Mg6PdBi2 in No. 189 by r²SCAN => magnitude of CQ(Bi) 77.1 MHz, maximum bismuth nuclear quadrupole resonance (NQR) frequency 12.9 MHz
Rb2LiNp3O12 in No. 166 by r²SCAN => magnitude of CQ(Li) 0.033 MHz, maximum lithium nuclear quadrupole resonance (NQR) frequency 0.016 MHz, EFG tensor eigenvalue Vzz for Np 118 ×10²¹ V/m², ηQ(Np) 0.19
CsBaBiI6 in No. 149 by r2SCAN+rVV10 => magnitude of CQ(Ba) 16.4 MHz, maximum barium nuclear quadrupole resonance (NQR) frequency 8.20 MHz, EFG tensor eigenvalue Vzz for Bi -1.34 ×10²¹ V/m², ηQ(Bi) 0.00, magnitude of CQ(Bi) 13.7 MHz, maximum bismuth nuclear quadrupole resonance (NQR) frequency 2.28 MHz
MnNi6In in No. 123 by r²SCAN => magnitude of CQ(In) 15.5 MHz, maximum indium nuclear quadrupole resonance (NQR) frequency 2.58 MHz
TiNiP in No. 189 by r²SCAN => magnitude of CQ(Ni) 4.16 MHz, maximum nickel nuclear quadrupole resonance (NQR) frequency 2.09 MHz
CsRb2Sn2F7 in No. 12 by r²SCAN => magnitude of CQ(Rb) 16.4 MHz, maximum rubidium nuclear quadrupole resonance (NQR) frequency 8.24 MHz, EFG tensor eigenvalue Vzz for Sn -24.2 ×10²¹ V/m², ηQ(Sn) 0.07
Cs3KS4 in Immm by r2SCAN+rVV10 => magnitude of CQ(S) 46.3 MHz, maximum sulfur nuclear quadrupole resonance (NQR) frequency 23.2 MHz
C3H18ClLaNO13P3 in No. 9 by r2SCAN+rVV10 => magnitude of CQ(La) 26.6 MHz, maximum lanthanum nuclear quadrupole resonance (NQR) frequency 5.37 MHz, EFG tensor eigenvalue Vzz for Cl -2.27 ×10²¹ V/m², ηQ(Cl) 0.78, magnitude of CQ(Cl) 4.49 MHz, maximum chlorine nuclear quadrupole resonance (NQR) frequency 2.46 MHz
BaSr2SnN in No. 123 by r2SCAN+rVV10 => magnitude of CQ(Sr) 116 MHz, maximum strontium nuclear quadrupole resonance (NQR) frequency 19.4 MHz, EFG tensor eigenvalue Vzz for Sn -2.76 ×10²¹ V/m², ηQ(Sn) 0.00, EFG tensor eigenvalue Vzz for N 2.74 ×10²¹ V/m², ηQ(N) 0.00
Sc2Ti2BiSb in No. 107 by r²SCAN => magnitude of CQ(Bi) 56.7 MHz, maximum bismuth nuclear quadrupole resonance (NQR) frequency 9.24 MHz, EFG tensor eigenvalue Vzz for Sb -0.61 ×10²¹ V/m², ηQ(Sb) 0.89, magnitude of CQ(Sb) 7.98 MHz, maximum antimony nuclear quadrupole resonance (NQR) frequency 2.15 MHz
K3Sr(BO3)2 in No. 164 by r²SCAN => magnitude of CQ(B) 2.64 MHz, maximum boron nuclear quadrupole resonance (NQR) frequency 1.32 MHz, EFG tensor eigenvalue Vzz for O 2.09 ×10²¹ V/m², ηQ(O) 0.75, magnitude of CQ(O) 1.29 MHz, maximum oxygen nuclear quadrupole resonance (NQR) frequency 0.357 MHz
TiTaSe4 in No. 12 by r2SCAN+rVV10 => magnitude of CQ(Ta) 1178 MHz, maximum tantalum nuclear quadrupole resonance (NQR) frequency 251 MHz